With DFT-HSE06, we obtain for a (11-20)-oriented surface of Al4P3As in P3m1 (thickness t = 3.9 Å) a computed band gap of 2.94 eV.
Calculations on Zr3Ru3Ge2Si in P-62m with DFT-HSE06 yield a computed band gap of 0.00 eV.
With DFT-HSE06, we obtain for Ba4Sr8Mg3In in I4mm a computed band gap of 0.00 eV.
Calculations on a (100) thin film of TiIrAu (around 13 Å in thickness, indices relative to the ordered structure's axes) with DFT-HSE06 yield a computed band gap of 0.00 eV.
With HSE12+SOC, we obtain for a (100)-oriented surface of Zn5Se2Te3 in Imm2 (thickness t = 4.2 Å) a computed band gap of 3.51 eV.
With DFT (LDA), we obtain for an atomically thin sheet of CrPO5 in P4/n (layer count 1) a computed band gap of 1.20 eV.
Calculations on a (100)-oriented surface of Ba8Ca in I4/mmm (thickness t = 6.4 Å) with DFT-HSE06 yield a computed band gap of 0.00 eV.
Calculations on the (110) surface of MgNbZn2 in P4/mmm (8.3 Å film) with DFT-HSE06 yield a computed band gap of 0.00 eV.
With DFT-HSE06, we obtain for a (100)-oriented surface of Y2Sb in I4/mmm (thickness t = 6.6 Å) a computed band gap of 0.00 eV.
Calculations on CaTi2WO8 in C2/m with HSEsol+SOC yield a computed band gap of 3.47 eV.
Calculations on the (110) surface of IrInO4 in I41md (9.3 Å film) with DFT-r2SCAN (remark: doubtful: the gap is so narrow that the bands may be crossed or inverted) yield a computed band gap of 0.03 eV.
With HISS, we obtain for the (100) surface of Ca2HfO4 in Pbam (11.4 Å film) a computed band gap of 4.26 eV.